Computed values

Within RPBE, chlorine solute at the Σ11[11̄0](113) symmetrical tilt grain boundary in face-centered cubic silver (area per solute atom of 0.70 nm²) (remark: only its sign in r2SCAN was checked against measurements) is found to have a change in Griffith work of interfacial separation per solute atom (Rice-Wang, negative if embrittling), solute kept at the site where cleavage finds it of -1.63 eV.

nickel at the coincidence-lattice interface between the (110) face of Mo and the (0001) face of Ti (interfacial solute density of one atom per 1.05 nm², 15:14 surface cells in coincidence at 0.4°, titanium layer strained by 1.4% and -0.6%) was studied in r2SCAN meta-GGA (remark: this method missed its lab check; an idealized interface, with no sites tried inside the Ti; the partner has distorted; may depend strongly on the coverage; the host has moments that may be an artifact), where its Rice-Wang embrittlement energy per solute atom, signed negative for embrittlers and positive for cohesion enhancers, solute ending up on the Mo fracture surface equals 1.18 eV and its work of separation with solute minus that without, per area (solute on the Mo side of the fracture) equals 0.18 J m⁻².

Within RPBE, interstitial N at the coincidence interface of Si-terminated CoSi2(111) with Si-terminated 3C-SiC(111) (one solute atom per 1.10 nm², matched at 9:13 surface cells, rotated by 13.9°, SiC strained by 1.5% and 1.5%) (remark: the same calculation in r2SCAN missed its lab check; an idealized interface, with no sites tried inside the SiC) is found to have a Rice-Wang change in work of separation per solute atom, solute on the CoSi₂ fracture surface (negative if embrittling) of 0.41 eV.

Within r2SCAN meta-GGA, an atom of boron in place of silicon at the coincidence boundary between (0001)-oriented titanium and the Si-terminated (111) face of CoSi₂ (interfacial solute density of one atom per 0.86 nm², 7:12 surface cells in coincidence at 10.9°, titanium layer strained by -2.2% and -2.2%) (remark: this method missed its lab check; an idealized interface, with no sites tried inside the Ti; the partner has distorted; the fracture surfaces are metastable; may depend strongly on the coverage; the host has moments that may be an artifact; the interface was relaxed in a higher electronic state; the conductor would break within itself first) is found to have a Rice-Wang embrittlement energy per solute atom, signed negative for embrittlers and positive for cohesion enhancers, solute ending up on the Ti fracture surface of 1.04 eV and a work of separation with solute minus that without, per area (solute on the Ti side of the fracture) of 0.19 J m⁻².

Within r2SCAN meta-GGA, yttrium at the Σ5 (210)[001] symmetric tilt grain boundary in bcc molybdenum (area per solute atom of 0.89 nm²) (remark: only its sign was checked against measurements) is found to have a change in Griffith work of interfacial separation per solute atom (Rice-Wang, negative if embrittling), solute kept at the site where cleavage finds it of -0.93 eV and a ΔW_sep (solute at its as-cleaved surface site) of -0.17 J m⁻².

Rh at the Cu(111)/TiN(111) coincidence interface with N-terminated TiN (one solute per 0.66 nm² of interface, lattice-matched at 4:3 surface cells with a 30° twist, mismatch strain of -2.4% and -2.4% taken up by TiN) was studied in r2SCAN meta-GGA (remark: this method missed its lab check; an idealized interface, with no sites tried inside the TiN), where its Rice-Wang embrittlement energy per solute atom, signed negative for embrittlers and positive for cohesion enhancers, solute ending up on the Cu fracture surface equals 0.08 eV and its work of separation with solute minus that without, per area (solute on the Cu side of the fracture) equals 0.02 J m⁻².

Within r2SCAN meta-GGA, Ta substitutional for Si at the C11b MoSi₂ (211) twin boundary (area per solute atom of 0.85 nm²) (remark: not checked against measurements) is found to have a ΔW_sep per solute atom (Rice-Wang), solute at the most stable site of either fracture surface, negative for embrittlement of 0.81 eV, a change in the Griffith work of interfacial separation due to the solute (most stable site on either fracture surface) of 0.15 J m⁻² and an energy to transfer the solute from a substitutional site in bulk MoSi₂ to its most stable site on either fracture surface of -1.93 eV.

Within r2SCAN meta-GGA, Mo replacing Ni at the coincidence interface between NiAl(110) and Ru(0001) (interfacial solute density of one atom per 0.93 nm², 8:15 surface cells in coincidence at 30°, ruthenium layer strained by -0.2% and -2.2%) (remark: this method missed its lab check; an idealized interface, with no sites tried inside the Ru; the conductor would break within itself first) is found to have a Rice-Wang embrittlement energy per solute atom, signed negative for embrittlers and positive for cohesion enhancers, solute ending up on the Ru fracture surface of 1.07 eV and a work of separation with solute minus that without, per area (solute on the Ru side of the fracture) of 0.18 J m⁻².

Within r2SCAN meta-GGA, Mg solute at the Rh(111)∥bcc-Ta(110) CSL interface (interfacial solute density of one atom per 0.75 nm², 6:5 surface cells in coincidence at 19.5°, tantalum layer strained by -0.4% and -2.4%) (remark: this method missed its lab check; an idealized interface, with no sites tried inside the Ta; the host has moments that may be an artifact; the conductor would break within itself first) is found to have a Rice-Wang embrittlement energy per solute atom, signed negative for embrittlers and positive for cohesion enhancers, solute ending up on the Ta fracture surface of 0.53 eV and a work of separation with solute minus that without, per area (solute on the Ta side of the fracture) of 0.11 J m⁻².

Within RPBE, S at the Cu(111)/β-Si₃N₄(0001) coincidence interface (one solute per 0.50 nm² of interface, lattice-matched at 9:1 surface cells with a 0° twist, mismatch strain of -0.3% and -0.3% taken up by Si₃N₄) (remark: the same calculation in r2SCAN missed its lab check; an idealized interface, with no sites tried inside the Si3N4; the conductor would break within itself first; the fracture surfaces are metastable; holds only for this coverage, as the guest rebuilds the face; includes a transfer of charge that parted faces wouldn't have) is found to have a Rice-Wang change in work of separation per solute atom, solute on the Si₃N₄ fracture surface (negative if embrittling) of -0.21 eV.

C substituting for Si at the coincidence interface of Si-terminated CoSi₂(111) with two sheets of graphene (one solute atom per 1.10 nm², matched at 3:7 surface cells, rotated by 10.9°, graphene strained by 0.1% and 0.1%) was studied in RPBE+D4 (remark: the same calculation in r2SCAN missed its lab check; an idealized interface, with no sites tried inside the graphene), where its Rice-Wang change in work of separation per solute atom, solute on the CoSi₂ fracture surface (negative if embrittling) equals -0.01 eV.

the Ta atom at the coherent Rh/Ru interface with Rh(111) ∥ Ru(0001) (interfacial solute density of one atom per 0.75 nm², 1:1 surface cells in coincidence at 0°, ruthenium layer strained by -0.6% and -0.6%) was studied in RPBE (remark: the same calculation in r2SCAN missed its lab check; an idealized interface, with no sites tried inside the Ru; the conductor would break within itself first), where its Rice-Wang embrittlement energy per solute atom, signed negative for embrittlers and positive for cohesion enhancers, solute ending up on the Rh fracture surface equals -0.51 eV.

V at the coincidence interface of Cu(111) with N-terminated WC-type TaN(0001) (one solute atom per 0.66 nm², matched at 4:3 surface cells, rotated by 30°, TaN strained by -0.6% and -0.6%) was studied in r2SCAN meta-GGA (remark: this method missed its lab check; an idealized interface, with no sites tried inside the TaN; the two sides sheared, so it depends on the coverage; the fracture surfaces are metastable), where its Rice-Wang embrittlement energy per solute atom, signed negative for embrittlers and positive for cohesion enhancers, solute ending up on the Cu fracture surface equals 2.68 eV and its work of separation with solute minus that without, per area (solute on the Cu side of the fracture) equals 0.65 J m⁻².

Within r2SCAN meta-GGA, Y at the coincidence interface of Cu(111) with Ta-terminated trigonal Ta2N(0001) (one solute atom per 0.72 nm², matched at 13:9 surface cells, rotated by 13.9°, Ta2N strained by -1.2% and -1.2%) (remark: this method missed its lab check; an idealized interface, with no sites tried inside the Ta2N; the conductor would break within itself first) is found to have a Rice-Wang embrittlement energy per solute atom, signed negative for embrittlers and positive for cohesion enhancers, solute ending up on the Cu fracture surface of -1.40 eV and a work of separation with solute minus that without, per area (solute on the Cu side of the fracture) of -0.31 J m⁻².

Zn at the coincidence interface of Rh(111) with cubic (3C) SiC(111) terminated by Si (one solute per 0.75 nm² of interface, lattice-matched at 4:3 surface cells with a 30° twist, mismatch strain of 0.7% and 0.7% taken up by SiC) was studied in r2SCAN meta-GGA (remark: this method missed its lab check; an idealized interface, with no sites tried inside the SiC; the conductor would break within itself first; includes a transfer of charge that parted faces wouldn't have), where its Rice-Wang change in work of separation per solute atom, solute on the SiC fracture surface (negative if embrittling) equals 0.14 eV and its solute-induced change in the work of separation per unit area, with the solute left on the SiC fracture surface equals 0.03 J m⁻².

Zn at the Ir(111)/TiN(111) coincidence interface with Ti-terminated TiN (one solute per 1.02 nm² of interface, lattice-matched at 16:13 surface cells with a 13.9° twist, mismatch strain of 0.8% and 0.8% taken up by TiN) was studied in DFT (PBEsol) (remark: the same calculation in r2SCAN missed its lab check; an idealized interface, with no sites tried inside the TiN; the conductor would break within itself first), where its Rice-Wang embrittlement energy per solute atom, signed negative for embrittlers and positive for cohesion enhancers, solute ending up on the Ir fracture surface equals -0.71 eV.

W at the Σ7 symmetric tilt GB with (321) boundary plane and [1̄11] rotation axis in fcc Rh (area per solute atom of 0.81 nm²) was studied in DFT (PBEsol) (remark: only its sign in r2SCAN was checked against measurements), where its ΔW_sep per solute atom (Rice-Wang), solute at the most stable site of either fracture surface, negative for embrittlement equals -0.28 eV.

bismuth at the Σ13 (431)[1̄11] symmetric tilt boundary of face-centered cubic Cu (area per solute atom of 0.98 nm²) was studied in r2SCAN meta-GGA (remark: only its sign was checked against measurements), where its change in Griffith work of interfacial separation per solute atom (Rice-Wang, negative if embrittling), solute kept at the site where cleavage finds it equals -1.16 eV and its ΔW_sep (solute at its as-cleaved surface site) equals -0.19 J m⁻².

Within RPBE, Mo segregant at the O-terminated Ir(111)/SiO₂(0001) coincidence interface (SiO₂ as α-quartz) (one solute per 0.83 nm² of interface, lattice-matched at 13:4 surface cells with a 13.9° twist, mismatch strain of -0.4% and -0.4% taken up by SiO₂) (remark: the same calculation in r2SCAN missed its lab check; an idealized interface, with no sites tried inside the SiO2; the partner has distorted; the fracture surfaces are metastable; the bare oxygen-rich face may have a lower form) is found to have a Rice-Wang embrittlement energy per solute atom, signed negative for embrittlers and positive for cohesion enhancers, solute ending up on the Ir fracture surface of 0.76 eV.

Within DFT (PBEsol), interstitial B at the Σ5 (310)[001] symmetric tilt grain boundary in fluorite NiSi2 (one solute atom per 0.92 nm²) (remark: not checked against measurements; on the faces it's nearly two separate defects; the fracture surfaces are metastable; the cut leaves faces that lie above the crystal's plain ones) is found to have a ΔW_sep per solute atom (Rice-Wang), solute at the most stable site of either fracture surface, negative for embrittlement of -0.34 eV.

Within r2SCAN meta-GGA, Ni at the coincidence interface of Rh(111) with Ti(0001) (one solute atom per 1.00 nm², matched at 16:13 surface cells, rotated by 13.9°, Ti strained by 1.6% and 1.6%) (remark: this method missed its lab check; an idealized interface, with no sites tried inside the Ti; a lower structure may exist; the conductor would break within itself first) is found to have a Rice-Wang embrittlement energy per solute atom, signed negative for embrittlers and positive for cohesion enhancers, solute ending up on the Ti fracture surface of 0.18 eV and a work of separation with solute minus that without, per area (solute on the Ti side of the fracture) of 0.03 J m⁻².

palladium impurity at the CSL Σ7 (213̄0)[0001] symmetric tilt boundary in close-packed hexagonal ruthenium (area per solute atom of 0.61 nm²) was studied in r2SCAN meta-GGA (remark: only its sign was checked against measurements; the host has moments that may be an artifact), where its ΔW_sep per solute atom (Rice-Wang), solute at the most stable site of either fracture surface, negative for embrittlement equals -0.66 eV and its change in the Griffith work of interfacial separation due to the solute (most stable site on either fracture surface) equals -0.17 J m⁻².

H at the coincidence interface of Cu(111) with W(110) (one solute atom per 1.11 nm², matched at 10:8 surface cells, rotated by 5.3°, W strained by -0.3% and -2.3%) was studied in r2SCAN meta-GGA (remark: this method missed its lab check; an idealized interface, with no sites tried inside the W; the conductor would break within itself first), where its Rice-Wang embrittlement energy per solute atom, signed negative for embrittlers and positive for cohesion enhancers, solute ending up on the Cu fracture surface equals -0.45 eV and its work of separation with solute minus that without, per area (solute on the Cu side of the fracture) equals -0.07 J m⁻².

Within r2SCAN meta-GGA, S in place of Mo at the MoSi₂(110) (tetragonal) / TaN(0001) (WC-type, N-terminated) coincidence interface (one solute per 0.71 nm² of interface, lattice-matched at 4:9 surface cells with a 0.1° twist, mismatch strain of 2.8% and 2.5% taken up by TaN) (remark: this method missed its lab check; an idealized interface, with no sites tried inside the TaN; the fracture surfaces are metastable; the host has moments that may be an artifact) is found to have a Rice-Wang change in work of separation per solute atom, solute on the MoSi₂ fracture surface (negative if embrittling) of -3.14 eV and a solute-induced change in the work of separation per unit area, with the solute left on the MoSi₂ fracture surface of -0.71 J m⁻².